orthorhombic Cs3NaTiO4 in Pnma, #62 | r²SCAN | total magnetic moment per atom 0.0 μB/atom